When rhombohedral AlBiO₃ (wavelength: 1064) is calculated with at 1064 nm, r2SCAN carried to HSE06's gap by Miller's rule, the highest phase-matchable effective SHG coefficient at 1064 nm is 0.00 pm/V, the phase-matched second-harmonic figure of merit d_eff²/n³ at a fundamental wavelength of 1064 nm is 0.00 pm²/V², the Kurtz–Perry effective NLO coefficient d_KP at a fundamental wavelength of 1064 nm is 8.66 pm/V and the d_max at 1064 nm for E(2ω) ∥ E(ω) is 12.18 pm/V.
We ran at 1064 nm, r2SCAN carried to HSE06's gap by Miller's rule on KBe2(BO3)F2 [R32] (wavelength: 1064) and found that its highest phase-matchable effective SHG coefficient at 1064 nm is 0.41 pm/V, its phase-matched second-harmonic figure of merit d_eff²/n³ at a fundamental wavelength of 1064 nm is 0.055 pm²/V², its Kurtz–Perry effective NLO coefficient d_KP at a fundamental wavelength of 1064 nm is 0.31 pm/V and its d_max at 1064 nm for E(2ω) ∥ E(ω) is 0.45 pm/V.
When B₂F₂O₃Sr [P6₃cm] (wavelength: 1064) is calculated with at 1064 nm, r2SCAN carried to HSE06's gap by Miller's rule, the highest phase-matchable effective SHG coefficient at 1064 nm is 0.20 pm/V, the phase-matched second-harmonic figure of merit d_eff²/n³ at a fundamental wavelength of 1064 nm is 0.01 pm²/V², the Kurtz–Perry effective NLO coefficient d_KP at a fundamental wavelength of 1064 nm is 0.58 pm/V and the d_max at 1064 nm for E(2ω) ∥ E(ω) is 1.43 pm/V.
When As₂CsLiO₆ [P1] (wavelength: 1064) is calculated with at 1064 nm, r2SCAN carried to HSE06's gap by Miller's rule, the highest phase-matchable effective SHG coefficient at 1064 nm is 1.03 pm/V, the phase-matched second-harmonic figure of merit d_eff²/n³ at a fundamental wavelength of 1064 nm is 0.26 pm²/V², the Kurtz–Perry effective NLO coefficient d_KP at a fundamental wavelength of 1064 nm is 0.80 pm/V and the d_max at 1064 nm for E(2ω) ∥ E(ω) is 1.36 pm/V.
When AlLiO₂ [P6₃mc] (wavelength: 1064) is calculated with at 1064 nm, r2SCAN carried to HSE06's gap by Miller's rule, the highest phase-matchable effective SHG coefficient at 1064 nm is 0.02 pm/V, the phase-matched second-harmonic figure of merit d_eff²/n³ at a fundamental wavelength of 1064 nm is 0.00 pm²/V², the Kurtz–Perry effective NLO coefficient d_KP at a fundamental wavelength of 1064 nm is 0.11 pm/V and the d_max at 1064 nm for E(2ω) ∥ E(ω) is 0.27 pm/V.